bare GaN(10-10) slab with one Mg replacing the nearest like top-layer atom that is not bonded to the active site, reaction NH3(g) → NH2* + H* (dissociative adsorption; NH2 goes to the Ga atom and H to the N atom) at two bonded surface atoms (bare Ga and bare N), 1.32 nm² cell by r2SCAN+rVV10 -> length of the new N-Ga bond in the product 1.96 Å, length of the new H-N bond in the product 1.02 Å
alpha-Al2O3, Ir in an interstitial position (Ir_i), charge -2, spin 1/2, about C1 symmetry, nucleus: Ir with 4 Al at 2.21 to 2.53 Å and 4 O at 2.28 to 2.51 Å, part of the defect and with the most spin by PBEsol on HSE06 geometries (remark: a lower, rearranged state exists) -> net spin on the atom (in its Voronoi cell) 0.593 electrons
m-HfO2, F-Sc pair (F_O–Sc_Hf), charge -1, spin 1/2, on the O site with 3 Hf at a mean 2.08 Å, about C1 symmetry, nucleus: Hf with 7 O at 2.04 to 2.24 Å, 3.54 Å from the atom with the most spin by DFT-HSE06 (remark: hardly checked against measurements for such a metal; the orbital term is left out, and may be large; the isotropic part lacks core polarization) -> isotropic ¹⁷⁷Hf hyperfine coupling a 11.8 MHz, axial ¹⁷⁷Hf hyperfine coupling b (A∥ = a + 2b) -0.35 MHz
Ge, Al-N pair (Al_Ge–N_Ge), net spin 0 μB at charge 0 and 1 μB at charge -1 by DFT-HSE06 (remark: one charge is never the lowest (negative U); the carrier changes its orbital on the way; such barriers missed their lab check, and real ones can be far lower) -> classical capture barrier from the configuration-coordinate curves (hole capture at charge -1) 0.00 eV
Si vacancy with added 3 H near the interface of nitrided SiO2 on 4H-SiC(11-20), 2.2 Å into the 4H-SiC from interface 1 by HISS (remark: one site in one model; the defect moves or rebonds away from this site; includes a wider rearrangement of the stack; not checked against measurements) -> passivation reaction energy (negative if exothermic) exchanging atoms with H2 molecules (Fermi level at mid-gap of 4H-SiC) -5.46 eV
bare Ta(110), surface Ta atom (bonded to 10 Ta, and to Cl of the adsorbate; 0.1 Å above the adsorbate-free surface's top heavy atom; one of 6 alike) beside reacted Cl2 (split into 2 × Cl (on Ta)), coverage 0.81 per nm² by r2SCAN ΔSCF on r2SCAN+rVV10 geometries (remark: other products may be lower) -> core-level Ta 4f7/2 binding energy (from the Fermi level, calibrated to one measured line) 22.06 eV, core-level Ta 4f7/2 binding-energy shift (relative to the substrate's own line) 0.50 eV, initial-state part of the Ta 4f7/2 shift (relative to the substrate's own line) 0.61 eV, final-state (screening) part of the Ta 4f7/2 shift (relative to the substrate's own line) -0.11 eV
Ru(0001) (clean), band of the C-C stretch of CH bonded to two C and Ru (mixed with the C-C stretch of CH bonded to two C; the lower in wavenumber of 2 such; one mode per cell) at the reacting site before the step C5H5* + H* → CpH (earlier: CpH dissociates at a bond to H), 1.0 nm² cell by rev-vdW-DF2 (remark: such values missed their lab check in r2SCAN+rVV10) -> harmonic wavenumber 989 cm-1
CuAu-I ordered GaInAs2, Ag-for-Ga substitution (Ag_Ga), net spin 1 μB at charge -1 and 0 μB at charge -2 by HSE06 + one-dimensional multiphonon theory (remark: from an extrapolated curve; other routes probably dominate; depends on where the coupling is taken; such values missed their lab check badly, and real capture can be far faster) -> direct multiphonon capture cross-section at 300 K (hole capture at charge -2) 1.2e-20 cm², direct multiphonon capture cross-section at 150 K (hole capture at charge -2) 8.5e-23 cm², direct multiphonon capture cross-section at 450 K (hole capture at charge -2) 2.4e-19 cm², direct multiphonon capture coefficient at 300 K (hole capture at charge -2) 2e-13 cm³/s, activation energy of the capture cross-section near 300 K (hole capture at charge -2) 0.20 eV
amorphous Al2O3 film on amorphous InGaZn4O7, Zn atom (bonded to 4 O at 1.88 to 2.13 Å; 3.4 Å from the defect's centre; 4.0 Å into the amorphous InGaZn4O7 from the interface) at N on O's site with added H (charge +5; spin moment 1 μB; 6.7 Å into the amorphous InGaZn4O7 from the interface) in a stack by r2SCAN ΔSCF on HSE06 geometries (remark: atoms' shifts narrowly missed their lab check; one small model of the interface; the mean of any spin-split line; includes a wider rearrangement of the stack; an unsure alignment; atoms move off their sites) -> core-level Zn 2p binding-energy shift (relative to the mean line inside the amorphous InGaZn4O7 without the defect) 1.35 eV
excess Ti atom dissolved in fluorosilicate glass (SiOF) at 7% F, charge +1, mean over cells' lowest sites by DFT-r2SCAN (remark: the glass is a bond-switching model) -> Bader charge of Ti 1.89 e, net spin moment 1 μB
gaseous IF5, name: iodine pentafluoride by binary-encounter-Bethe (BEB) theory on Hartree-Fock orbitals with an ωB97M-V threshold (remark: this method missed its lab check) -> peak total electron-impact ionization cross section 7.80 Å²
ZrHfO4 in Pc, C-Si pair (C_O–Si_Hf), polar orthorhombic phase, Hf and Zr in alternate (001) planes, charge +1, spin 1/2, on the O site with 2 Hf and 1 Zr at a mean 2.11 Å, about C1 symmetry, nucleus: O with 1 Si at 1.66 Å and 2 Zr at 2.10 to 2.20 Å, 2.76 Å from the atom with the most spin by DD-PBE0 on HSE06 geometries -> isotropic ¹⁷O hyperfine coupling a -12.0 MHz, axial ¹⁷O hyperfine coupling b (A∥ = a + 2b) -4.24 MHz, quadrupole coupling eQVzz/h of ¹⁷O -2.24 MHz, net spin on the atom (in its Voronoi cell) 0.028 electrons